DFT results

Compound, Symmetry, Case, Theory, Remark, Result
Al(CH3)2ClF on the mixed aluminum/ruthenium-terminated RuAl (110) surface, -, -, RPBE//rev-vdW-DF2, the same calculation in rev-vdW-DF2 missed its lab check; an adsorbate has partly split, "ΔE_form, energy zero set by solid Al and CH4, HCl, HF and H2 gases -1.17 eV"
ordered In0.25Al0.75As, P-43m, "substitutional Ca on the Al site, ordered alloy", r2SCAN with HSE06 band edges + a polaron self-interaction correction, not converged with the cell's size; may be too deep; this method missed its lab check, transition level ε(0/-) measured from the VBM 0.38 eV; transition level ε(0/-) measured down from the CBM 1.77 eV
SiH3Cl* → SiH2Cl* + H* step on Si-terminated NiSi2(111) at a CO precoverage of 7.8 nm⁻², -, in-plane cell area 1.15 nm², harmonic transition-state theory on rev-vdW-DF2, this method missed its lab check on clean surfaces' barriers; the surface itself rearranges; the layer rearranges into a lower form than its reference; an adsorbed state may be short-lived; the layer has a lower arrangement that the search missed; counts from the reactant's rearranged layer; the layer is metastable, decadic logarithm of the forward rate coefficient in s⁻¹ at 200 °C 2.0; decadic logarithm of the forward rate coefficient in s⁻¹ at 300 °C 3.7; decadic logarithm of the forward rate coefficient in s⁻¹ at 400 °C 5.0
amorphous InGaZnO4 of low density (5.24 g/cm³), -, "O atom (neighbours Zn at 1.90 Å (which has 4 O), In at 2.04 Å (4 O), In at 2.15 Å (5 O); 2.36 Å from the defect) at an O vacancy with one H 4.1 Å away (charge 0; as H on metal; the missing O was bonded to 2 In and 1 Zn; the metals nearest to the vacant site are In at 1.8 Å, In at 1.9 Å, Zn at 2.2 Å, Zn at 2.5 Å and In at 3.5 Å)", HSE06 on r2SCAN geometries, not checked against measurements; a learned potential made the glass; this form is never the stable one in HSE06, isotropic ¹⁷O hyperfine constant a_iso -40.1 MHz; smallest-magnitude principal value of the ¹⁷O hyperfine tensor -23.6 MHz; ¹⁷O hyperfine principal value (intermediate in magnitude) -23.9 MHz; largest-magnitude ¹⁷O A-tensor principal component -72.9 MHz
(111) face of bare iridium, -, "ordered monolayer of the thiol C11H24OS (R-SH → RS* + ½ H2, R = 11-hydroxyundecyl), surface density 3.93 molecules per nm², 1 in each cell", optB88-vdW on rev-vdW-DF2 geometries, not checked against measurements; a thicker slab probably binds a little more strongly, SAM formation energy per molecule vs the unfunctionalized surface and gas-phase precursor (negative if exothermic) -3.02 eV
α-cristobalite SiO2(101) surface with 4.9 single silanol groups/nm², -, "reaction O-SiHMe2* + H2O → O-SiMe2(OH)* + H2 (co-reactant's ligand exchange; following O-H* + SiH2Me2 → O-SiHMe2* + H2; the grafted Si is bonded to one O of the surface), in-plane supercell area of 1.63 nm²", rev-vdW-DF2//r2SCAN+rVV10, r2SCAN+rVV10 missed its lab check on barriers, intrinsic activation energy (adsorbed state to transition state) 1.44 eV; saddle-point energy relative to the reactant asymptote 0.79 eV; reverse energy barrier from the product state before desorption 2.21 eV
"Si0.5Ge0.5(100)-(2×1), with one Cl on each dimer atom", -, "surface Ge atom (bonded to 3 Si, and to C of the adsorbate; 2.0 Å below the adsorbate-free surface's top heavy atom) beside reacted AlMe2(OiPr) (split into C4H10AlClO (with Cl from the slab, with no bond to the surface) and CH3 (on Ge)), coverage 0.82 per nm²", HSE06 ΔSCF on r2SCAN+rVV10 geometries, "its lab check passed, but had no case like this; one random arrangement of the alloy; a 3p hole stands in for the 3d one; other products may be lower", "Ge 3d5/2 core-level binding energy (CLBE, from the surface's pre-adsorption vacuum level, aligned to one measured peak) 35.19 eV; Ge 3d5/2 relative binding energy (substrate line set to zero) 0.08 eV"
a-Sn-Zn-O (Sn:Zn = 1:1) containing an H_i defect, -, "155-atom model no. 4, EF = E_CBM, chemical potential from ½H2", HSE06 (relaxed in HSE06), "a learned potential made the glass; the activation energy is too high, to judge by measurements on In-Ga-Zn oxides", "sum of the lowest formation energy and the long-range migration barrier, charge +1 0.04 eV"
amorphous Ga-Zn mixed oxide with a molar Ga-to-Zn ratio of 1:1, -, "Ga atom (bonded to 4 O at 1.82 to 1.91 Å) (the lower in coupling of 2 such), melt-quench model no. 3, without defects", HSE06 on r2SCAN geometries, such values missed their lab check; a learned potential made the glass, C_Q(⁷¹Ga) 16.9 MHz
bixbyite In2O3, Ia-3, "substitutional Te on the O site, net spin moment: 0 μB for charge +4, 1 μB for charge +3", HISS, it has rearranged away from the named sites; one charge is never the lowest (negative U); from an extrapolated curve; such values missed their lab check, "ΔE_rel at q = +3, initial geometry q = +4 1.30 eV; Huang–Rhys factor S for relaxation in charge state +3 from the geometry of charge state +4 51"
a-SiO2 with OH:Si = 1:6 (Si36O75H6 cell), -, "reaction Si-OH + H2S → Si-SH + H2O of one molecule with one Si-OH bond, local environment of one typical 1.62 Å bond: 4 O around the attacked Si, 1 H and 1 Si on the leaving O, whose remaining bond makes 114° with that bond", r2SCAN on r2SCAN+rVV10 geometries, not checked against measurements; the glass is a bond-switching model, energy of the molecular precursor state relative to the gas-phase molecule plus the empty glass -0.18 eV
amorphous Ga-Zn mixed oxide with a molar Ga-to-Zn ratio of 1:5, -, "O atom (bonded to 2 Ga and 2 Zn at 1.82 to 2.50 Å), melt-quench model no. 7, without defects", DFT (r2SCAN), "such values missed their lab check; a learned potential made the glass; the sign means little, as η is near 1", C_Q (e²qQ/h) of ¹⁷O -3.40 MHz; asymmetry parameter of the nuclear quadrupole interaction 0.99
dissociation of adsorbed Ir(CH2CHCH2) into adsorbed Ir and adsorbed CH2CHCH2 on Si-terminated IrSi(011) (axes b < a < c) precovered with 15.3 Si atoms/nm², -, in-plane cell area 1.57 nm², rev-vdW-DF2, this method missed its lab check on clean surfaces' barriers; the surface itself rearranges; an adsorbed state may be short-lived; the layer is metastable; no saddle was found on the path, "barrier along the proposed path, relative to the adsorbed reactant 0.60 eV; E_max(proposed path) − E(separately adsorbed products) 0.23 eV"
ScAl, Pm-3m, "Au migration by the vacancy mechanism, on Sc's site, paired with a vacancy of Sc", PBEsol on r2SCAN geometries, not checked against measurements, binding energy of the solute–vacancy pair (positive values mean binding) 0.13 eV
interstitial In near the a-Al2O3/a-InGa3Zn2O8 interface, -, "1.7 Å into amorphous InGa3Zn2O8 from interface 1, bonded to 5 O at charge +3 and to 3 O + 1 Zn at charge +1", TASK, one site in one model; shallow levels aren't counted; includes a wider rearrangement of the stack, stable charge state at the a-InGa3Zn2O8 VBM 3 e; defect charge state with the Fermi level at the conduction band edge of amorphous InGa3Zn2O8 1 e
Si, Fd-3m, "Co_Si at the 30° Shockley partial, Burgers vector 1/6⟨112⟩, line along ⟨110⟩, glide plane (111), core structure: glide set, with its core atoms paired along the line, one defect per 15.4 Å of line", HSE06 on r2SCAN geometries, not checked against measurements, "most stable charge state at the dislocation core with the Fermi level at mid-gap -1 e; most stable charge state in the bulk with the Fermi level at mid-gap -1 e; charge transition level ε(0/-1) at the dislocation core, relative to the bulk VBM 0.23 eV; +1/0 charge-state transition energy in the bulk crystal, away from the dislocation, referenced to the bulk valence band edge 0.16 eV; 0/-1 charge-state transition energy in the bulk crystal, away from the dislocation, referenced to the bulk valence band edge 0.53 eV; -1/-2 charge-state transition energy in the bulk crystal, away from the dislocation, referenced to the bulk valence band edge 0.93 eV"